Calculations on ZnSb2SeSCl2 [No. 8] with PBEsol yield a lowest optical phonon frequency at Γ (imaginary shown as negative) of 40.27 cm^-1, a photon energy at which the absorption coefficient reaches 10 μm⁻¹ of 2.006 eV, a 589 nm reflectivity of 37.11 %, a real refractive index (589 nm) of 3.976, an absorption index k at 589 nm of 0.727 and a real refractive index (193 nm) of 1.448. With r²SCAN, we obtain for Sn3ZrSe8 [No. 164] a computed minimum direct energy gap of 0.507 eV. Calculations on C5H4O3 [No. 14] (external pressure of 6 GPa) with rVV10 yield a directionally averaged hole effective mass (harmonic mean) of 3.378 mₑ. Calculations on Pt2Ni3Al5 [P2/m] with PBEsol yield a density of states N(E) averaged over approximately EF ± 0.2 eV of 0.354 states/eV per atom.